Simulation summary

According to drift-diffusion with the PBEsol/HSE06 barrier, the TiN/2.75 nm HfO2/0.4 nm SiO2 gate stack (cap plane: 2 Al, O-plane vacancies: 3, contact-plane vacancies: 4) has a threshold voltage of 0.912 V and a channel charge of 0.000245 10¹²/cm².